Simulation summary

Compound & Symmetry & Method & Result \\
\hline
monoclinic Sc5HfN6 & C2/m & r²SCAN & absorptive part of the interband relative permittivity at 3 eV 5.6; absorptive part of the interband relative permittivity at 5 eV 5.8 \\
tetragonal TaNb2W3 & P4/mmm & r²SCAN & absorptive part of the interband relative permittivity at 0.5 eV 33; absorptive part of the interband relative permittivity at 0.75 eV 25; absorptive part of the interband relative permittivity at 1 eV 24; absorptive part of the interband relative permittivity at 1.25 eV 22; absorptive part of the interband relative permittivity at 1.5 eV 24; absorptive part of the interband relative permittivity at 2 eV 16 \\
LiTiTe2 & P-3m1 & r²SCAN & absorptive part of the interband relative permittivity at 0.5 eV 45; absorptive part of the interband relative permittivity at 0.75 eV 13; absorptive part of the interband relative permittivity at 1 eV 3.0; absorptive part of the interband relative permittivity at 1.25 eV 1.3; absorptive part of the interband relative permittivity at 1.5 eV 3.0; absorptive part of the interband relative permittivity at 2 eV 6.5 \\
monoclinic MgNiIn3 & P2_1/m & r²SCAN & absorptive part of the interband relative permittivity at 3 eV 16; absorptive part of the interband relative permittivity at 5 eV 3.8 \\
tetragonal Ba3Ag2 & I4/mmm & r2SCAN+rVV10 & absorptive part of the interband relative permittivity at 0.5 eV 35; absorptive part of the interband relative permittivity at 0.75 eV 27; absorptive part of the interband relative permittivity at 1 eV 18; absorptive part of the interband relative permittivity at 1.25 eV 15; absorptive part of the interband relative permittivity at 1.5 eV 11; absorptive part of the interband relative permittivity at 2 eV 6.4 \\
monoclinic La8PdGa2 & C2/m & r²SCAN & absorptive part of the interband relative permittivity at 0.5 eV 97; absorptive part of the interband relative permittivity at 0.75 eV 63; absorptive part of the interband relative permittivity at 1 eV 46; absorptive part of the interband relative permittivity at 1.25 eV 41; absorptive part of the interband relative permittivity at 1.5 eV 33; absorptive part of the interband relative permittivity at 2 eV 24 \\
hexagonal ScRuAs & P-62m & r²SCAN & absorptive part of the interband relative permittivity at 0.5 eV 7.1; absorptive part of the interband relative permittivity at 0.75 eV 8.2; absorptive part of the interband relative permittivity at 1 eV 18; absorptive part of the interband relative permittivity at 1.25 eV 14; absorptive part of the interband relative permittivity at 1.5 eV 17; absorptive part of the interband relative permittivity at 2 eV 18 \\
MoNiPt2 & Pmmn & r²SCAN & absorptive part of the interband relative permittivity at 3 eV 27; absorptive part of the interband relative permittivity at 5 eV 8.9 \\